Calculated properties

Within r²SCAN on r²SCAN+rVV10 geometries, an isolated slab with 5 metal-atom layers built from bulk ferroelectric Pca21 HfO2 in the (111) orientation (polar axis [001], 4 added O (peroxo) per side per 45 Å² cell) (remark: not checked against measurements) is found to have a parent-crystal ΔE vs. bulk monoclinic (P21/c) of 61.7 meV per cation.
Within r²SCAN+rVV10, a free-standing (100) film of 3 cation layers cut from polar orthorhombic (Pca21) Hf0.5Zr0.5O2 (polar axis c, Hf and Zr in alternate planes, bare) (remark: not checked against measurements) is found to have a parent-crystal ΔE vs. bulk monoclinic (P21/c) of 38.7 meV per cation.